Y2Sc2Ag3Hg5 (P1, #1); DFT-r2SCAN (remark: doubtful: it includes the strain energy of another functional's geometry); formation energy: -0.33 eV per atom
Cu2ZnSiTe2Se2 (P1, #1); PET-OMAD-S (machine-learned potential); volume: 23.3 Å³ per atom
Ag5Sn, (010) film, about 9 Å thick ({110} on the underlying cubic axes), with In for the outermost Ag; DFT-PBEsol; work function: 3.90 eV
TaW2Mo (P4/mmm, #123); DFT-PBEsol; density of states within about 0.4 eV of the Fermi level: 0.432 states/eV per atom
Co9AgCu2 (C2/m, #12), Au replacing Cu, on 1 of 8 sublattice sites; DFT-PBEsol; substitution energy: 0.23 eV
BaAg4Sb2 (P42/mnm), (100) surface, 8.5 Å film; DFT-PBEsol (remark: doubtful); work function: 4.22 eV
Ba2SrS3 (P-3m1, #164); DFT-PBEsol; formation energy: -2.17 eV per atom
IrPd2Sn4, slab model of the (10-11) surface, film thickness ~11 Å, plane indexed on the ordered lattice, Ga replacing the outermost Sn atoms; DFT-HSE06; density of states within about 0.2 eV of the Fermi level: 0.291 states/eV per atom
spinel Sc2CdS4; DFT (LDA); volume: 21.1 Å³ per atom
ErCoSi2 (Cmcm, #63); DFT-HSE06; magnetic moment: 0.77 μB per atom
MgZrSb(001) surface (I4/mmm, #139), 14.7 Å thick film; DFT-r2SCAN; work function: 3.49 eV
ScInGaN3 (P-3m1, #164), Ti replacing Sc, on 1 of 8 sublattice sites; MGGAC; net spin moment of the cell: 1.017 μB; largest spin moment on one atom: 0.666 μB
Ti2AgCu3 (P3m1), (11-20) surface, 4.0 Å film; DFT-r2SCAN; computed band gap: 0.00 eV
Cu2CdSnS3Se (Cm), Al substituting for Sn, 1 in 4; DFT-HSE06; substitution energy: -1.05 eV
CaAl2S2Se2 (Cccm, #66), neutral Al self-interstitial, 56 atoms/cell; evGW0@r2SCAN; computed widest gap near the Fermi level: 2.173 eV; computed gap between filled and empty levels: 1.968 eV
TaNbMnB4 (Imm2), Zr substituting for Ta, 1 in 5; DFT-PBEsol; lattice constant a: 3.058 Å; lattice constant b: 3.209 Å; lattice constant c: 13.69 Å; mean distance from the doped site to its 7 nearest neighbours: 2.391 Å; change in volume per atom: 1.107 %
Y4ScSb5 (I4/m), (100) surface, 14.4 Å film; DFT-r2SCAN; surface energy: 0.82 J/m²
Zr2NbAu(110) surface (P4/mmm, #123), 9.7 Å thick film; HSE03; work function: 4.07 eV
Cu2AgAuGa4O8 (C2/m, #12); DFT-HSE06; formation energy: -1.33 eV per atom
TeI4 (P-1, #2), Se replacing Te, on 1 of 6 sublattice sites; BEEF-vdW (remark: doubtful: it includes the strain energy of another functional's geometry); substitution energy: 0.97 eV
TiNb2Mo3(101) surface (P4/mmm, #123), 12.0 Å thick film; DFT-PBEsol; surface energy: 3.02 J/m²
Rh3InPbS2 (R-3m, #166); MS2; density of states within about 0.4 eV of the Fermi level: 0.268 states/eV per atom
Na4TlI5 (Immm), (010) surface, 6.6 Å film; MS-B86bl; electron affinity: 1.77 eV
Rh2InSn, slab model of the (100) surface, parent-cubic {110} orientation, thickness of about 9 Å, with replacement of the outermost indium by magnesium; DFT-PBEsol; mean distance to the nearest neighbour: 2.682 Å; height between the outermost atoms: 6.833 Å; distance from a replaced site to the nearest atom of the rest of the film: 2.885 Å
Cu2Ga6AsP3Te4 (Fmm2, #42); DFT-r2SCAN (remark: doubtful); electron effective mass: 0.18 electron masses
SrInSn4 (Immm, #71), neutral Sr vacancy, 24-atom supercell, elemental reference states; DFT-PBEsol; formation energy: 2.78 eV
Li3PTe2Se2 (Pc); PET-OMat-S (machine-learned potential); formation energy: -0.63 eV per atom
BaCrSeO6 (C2, #5), neutral Ba self-interstitial, 27-atom supercell, elemental reference states; DFT-PBEsol; formation energy: -1.41 eV
BaCu2Ge (C2/m); r2SCAN+SOC; density of states within about 0.4 eV of the Fermi level: 0.386 states/eV per atom
Y2MnNi4P3 (P-4m2), Fe substituting for Mn, 1 in 4; PBEsol+DMFT; largest lasting moment of a d shell in the paramagnet: 3.434 μB; largest instantaneous moment of a d shell: 3.601 μB
Cr2TiNbN4 (P1, #1), C replacing N (site 5 of 8), on 1 of 16 sublattice sites; DFT-PBEsol; density of states within about 0.4 eV of the Fermi level: 0.426 states/eV per atom; spin polarisation near the Fermi level: -2.33 %; net spin moment of the cell: 0.101 μB; largest spin moment on one atom: 1.997 μB
ScZrIn, (100) film, about 8 Å thick, with Pb for the outermost In; HISS+SOC (remark: doubtful); density of states within about 0.2 eV of the Fermi level: 0.717 states/eV per atom